compound & case & method & remark & harmonic frequency ω of the band's lowest-frequency mode [cm^-1] & harmonic wave number of the uppermost mode in the band [cm^-1] \\
\hline
hydrogen-terminated silicon (100)-(2×1) with one hydrogen atom at each end of every dimer & band of the antisymmetric C-H stretch of CH3 bonded to N (the lower in wavenumber of 2 such; 5 modes per cell) at the reacting site after the step Si-H* + HfCp(NMe2)3 → Si-Hf(C5H5)(NMe2)2* + HNMe2, 1.2 nm² cell & r²SCAN+rVV10 & the product may have lower forms & 2977 & 3007 \\
α-cristobalite SiO2(101) with 4.9 single silanols per nm² & band of the Si-O stretch of OH bonded to Si (mixed with the motion of the slab's own bonds; 2 modes per cell) at the reacting site after the step Hf-O-H* + SiCl4 → Hf-O-SiCl3* + HCl (earlier: HfCl4 binds at O-H and loses Cl as HCl, then H2O replaces the grafted group's Cl with OH, releasing HCl (three times)), 1.6 nm² cell & r²SCAN+rVV10 & such values missed their lab check in r2SCAN+rVV10; the product may have lower forms & 949 & 979 \\
β-Si3N4(0001) covered with NH2 (6.0 nm⁻²) and NH (6.0 nm⁻²) & band of the antisymmetric C-H stretch of CH3 bonded to O (5 modes per cell) at the reacting site after the step N-H* + Hf(OMe)4 → N-Hf(OMe)3* + MeOH, 1.5 nm² cell & r²SCAN+rVV10 & such values missed their lab check in r2SCAN+rVV10; the product may have lower forms & 2974 & 3020 \\
Ge(100)-(2×1), with one OH and one H on each dimer, and every OH on the same side of the row & band of the torsion of CH3 bonded to N (mixed with the skeletal bend at Hf bonded to three N and O; 2 modes per cell) at the reacting site after the step O-H* + Hf(NMe2)4 → O-Hf(NMe2)3* + HNMe2, 1.3 nm² cell & r²SCAN+rVV10 & the product may have lower forms & 303 & 314 \\